First-principles data

r²SCAN+SOC run on Sc2 Te4 Y1 (001) [C2/m, no. 12], 19.2 Å film finished: average DOS within approximately ±0.2 eV of the Fermi level = 0.519 states/eV per atom
PBEsol run on Al4 Co5 In1 (101) [P4/mmm, no. 123], 11.1 Å film finished: average DOS within approximately ±0.2 eV of the Fermi level = 0.660 states/eV per atom, spin polarization near the Fermi level = -20.86 %, maximum site-projected spin moment = 1.475 μ_B
PBEsol run on AlB2-type HfB2 [P6/mmm], (10-11) surface, 10.6 Å film finished: average DOS within approximately ±0.2 eV of the Fermi level = 0.254 states/eV per atom
r²SCAN+D3(BJ)-ATM run on hcp Al [P63/mmc], (10-11) surface, 19.6 Å film finished: average DOS within approximately ±0.2 eV of the Fermi level = 0.374 states/eV per atom
PBEsol run on Ir2Co5 [R-3m], (11-20) surface, 6.5 Å film finished: average DOS within approximately ±0.2 eV of the Fermi level = 1.365 states/eV per atom, spin polarization near the Fermi level = -32.25 %, maximum site-projected spin moment = 1.887 μ_B
r²SCAN run on V4Pd [Fmmm], (100) surface, 7.7 Å film finished: average DOS within approximately ±0.2 eV of the Fermi level = 1.243 states/eV per atom
HSE06 run on Ru1 Si2 Ti2, (100) surface slab, about 9 Å thick (on the ordered crystal's own axes) finished: average DOS within approximately ±0.2 eV of the Fermi level = 0.413 states/eV per atom
LDA run on TiMo3 [Cmmm], (010) surface, 9.0 Å film (remark: doubtful) finished: average DOS within approximately ±0.2 eV of the Fermi level = 1.143 states/eV per atom
MS-B86bl run on La1 P1 Pd2 Sb1 (100) [P4/nmm, no. 129], 4.5 Å film finished: average DOS within approximately ±0.2 eV of the Fermi level = 0.525 states/eV per atom
r²SCAN run on In5 Ir2 (001) [C2/c, no. 15], 3.8 Å film finished: average DOS within approximately ±0.2 eV of the Fermi level = 0.572 states/eV per atom
HISS run on Nb1 Pd1 Zr2 (110) [P4/mmm, no. 123], 7.1 Å film finished: average DOS within approximately ±0.2 eV of the Fermi level = 0.961 states/eV per atom
HSE06 run on Ir1 Sr2 (110) [Fm-3m, no. 225], 7.6 Å film finished: average DOS within approximately ±0.2 eV of the Fermi level = 0.637 states/eV per atom
HISS run on Ag1 Mn1 Sn1 Te3 (001) [P2_1/m, no. 11], 9.3 Å film finished: average DOS within approximately ±0.2 eV of the Fermi level = 0.163 states/eV per atom, spin polarization near the Fermi level = 98.70 %, maximum site-projected spin moment = 4.467 μ_B
PBEsol run on HfTi3Cu2 [P4mm] finished: average DOS within approximately ±0.2 eV of the Fermi level = 0.599 states/eV per atom, VRH shear modulus G = 57.29 GPa, VRH Young's modulus = 150.5 GPa, stiffness matrix element C11 = 209.1 GPa, stiffness matrix element C12 = 81.86 GPa, stiffness matrix element C13 = 114.3 GPa
HSE06 run on Ag2 Al1 Au5 (100) [Pbam, no. 55], 5.6 Å film finished: average DOS within approximately ±0.2 eV of the Fermi level = 0.266 states/eV per atom
rev-vdW-DF2 run on Ga1 Ru1 Sc1 Zr1 [P4mm, no. 99] finished: average DOS within approximately ±0.2 eV of the Fermi level = 0.370 states/eV per atom, average Fermi velocity = 3.166 10⁵ m/s